Calculated properties

| formula | space group | case | functional | result | lab value |
|---|---|---|---|---|---|
| tetragonal Hf1 O4 Sn1 | P-42_1m | - | r²SCAN | a-axis lattice constant 4.799 angstrom; c-axis lattice parameter 6.438 angstrom; density ρ 8.091 g/cm3; mean NN distance 2.068 angstrom | - |
| orthorhombic Ca1 Ga2 Zn1 | Cmcm | - | r²SCAN | a-axis lattice constant 4.430 angstrom; b lattice parameter 10.45 angstrom; c-axis lattice parameter 6.648 angstrom; density ρ 5.284 g/cm3; mean NN distance 2.728 angstrom | - |
| PtNi3Ge2 | P4mm | - | GGA-PBEsol | a-axis lattice constant 3.557 angstrom; c-axis lattice parameter 6.068 angstrom; density ρ 11.17 g/cm3; mean NN distance 2.347 angstrom; avg. distance from Ni to its 9 NNs 2.529 angstrom | - |
| orthorhombic Bi1 Ca2 Sb2 | Immm | - | r²SCAN | a-axis lattice constant 4.368 angstrom; b lattice parameter 7.762 angstrom; c-axis lattice parameter 8.993 angstrom; density ρ 5.801 g/cm3; mean NN distance 3.208 angstrom | - |
| rhombohedral Cd3 Hg1 S2 Se2 | R3m | - | r²SCAN | a-axis lattice constant 4.256 angstrom; c-axis lattice parameter 41.68 angstrom; density ρ 5.790 g/cm3; mean NN distance 2.588 angstrom | - |
| monoclinic Cd2 O3 Zn1 | Cc | - | GGA-PBEsol | a-axis lattice constant 5.950 angstrom; b lattice parameter 10.43 angstrom; c-axis lattice parameter 5.903 angstrom; density ρ 6.467 g/cm3; mean NN distance 2.039 angstrom; lattice angle β of the conventional cell 108.5 degrees | - |
| tetragonal Al2 N1 P1 | P-4m2 | - | GGA-PBEsol | a-axis lattice constant 3.478 angstrom; c-axis lattice parameter 4.881 angstrom; density ρ 2.783 g/cm3; mean NN distance 2.058 angstrom; min. Al–1NN distance 1.980 angstrom; maximum first-shell Al–neighbour separation r_max 1.980 angstrom | - |
| cubic Al1 Ba2 Nb1 O6 | Fm-3m | pressure: 1.5 GPa | r²SCAN | a-axis lattice constant 7.954 angstrom; density ρ 6.476 g/cm3; mean NN distance 2.141 angstrom; min. Al–1NN distance 1.967 angstrom; maximum first-shell Al–neighbour separation r_max 1.967 angstrom; volume change -0.831 % | - |
| monoclinic Hf1 Ir6 Sc4 Ti1 | C2/m | under biaxial strain of +1% in the (100) plane | r²SCAN | a-axis lattice constant 8.749 angstrom; b lattice parameter 6.881 angstrom; c-axis lattice parameter 7.008 angstrom; density ρ 12.95 g/cm3; mean NN distance 2.753 angstrom; min. Sc–1NN distance 2.755 angstrom | - |
| tetragonal Ce1 Fe1 Ge3 | I4mm | +1% axial strain in the [001] direction | r²SCAN | a-axis lattice constant 4.251 angstrom; c-axis lattice parameter 9.987 angstrom; density ρ 7.615 g/cm3; mean NN distance 2.433 angstrom; min. Ge–1NN distance 2.248 angstrom; maximum first-shell Ge–neighbour separation r_max 2.311 angstrom | unstrained Ce1 Fe1 Ge3 (BaNiSn3 type, I4mm): a = 4.332 Å |
| 1T-ZrTe2 | P-3m1 | +1.5% axial strain in the [1-100] direction | r2SCAN+D3(BJ) | a-axis lattice constant 4.027 angstrom; c-axis lattice parameter 6.684 angstrom; density ρ 6.182 g/cm3; mean NN distance 2.903 angstrom; min. Zr–1NN distance 2.903 angstrom; maximum first-shell Zr–neighbour separation r_max 2.914 angstrom | unstrained ZrTe2 (P-3m1): density 6.38 g/cm³; unstrained ZrTe2 (octahedral coordination, P-3m1): a = 3.95, c = 6.63 Å |
| cubic Ru2 V1 Zn1 | Fm-3m | pressure: 10 GPa | r²SCAN | a-axis lattice constant 5.889 angstrom; density ρ 10.36 g/cm3; mean NN distance 2.550 angstrom | - |
| orthorhombic S1 Se1 Te2 Zn4 | Amm2 | - | r²SCAN | a-axis lattice constant 4.129 angstrom; b lattice parameter 8.256 angstrom; c-axis lattice parameter 11.60 angstrom; density ρ 5.273 g/cm3; mean NN distance 2.463 angstrom | - |
| orthorhombic Al2 Ga3 P3 Sb2 | Imm2 | under biaxial strain of -3% in the (001) plane | r²SCAN | a-axis lattice constant 3.933 angstrom; b lattice parameter 19.73 angstrom; c-axis lattice parameter 5.848 angstrom; density ρ 4.388 g/cm3; mean NN distance 2.395 angstrom; min. Sb–1NN distance 2.564 angstrom | - |
| trigonal Pt2 Ru1 | P-3m1 | - | GGA-PBEsol | a-axis lattice constant 2.735 angstrom; c-axis lattice parameter 6.697 angstrom; density ρ 18.80 g/cm3; mean NN distance 2.686 angstrom | - |
| tetragonal Au1 Cu1 Sn1 | I4/mmm | - | r²SCAN | a-axis lattice constant 4.120 angstrom; c-axis lattice parameter 12.79 angstrom; density ρ 11.60 g/cm3; mean NN distance 2.685 angstrom; min. Au–1NN distance 2.655 angstrom; maximum first-shell Au–neighbour separation r_max 2.929 angstrom | - |